The F(O)-V(O) complex in theta-Al₂O₃ (charge 0, spin 1/2, on the O site with 3 Al at a mean 1.83 Å and the O site with 3 Al at a mean 1.79 Å, about C1 symmetry, nucleus: Al with 3 O at 1.78 to 1.84 Å and 1 Al at 2.46 Å, 2.46 Å from the atom with the most spin) was studied in HSE06 (remark: the isotropic part lacks core polarization), where its smallest-magnitude principal component of A(²⁷Al) equals 252 MHz, its intermediate-magnitude principal value of the ²⁷Al hyperfine tensor equals 261 MHz and its largest-magnitude principal value of the ²⁷Al hyperfine tensor equals 315 MHz.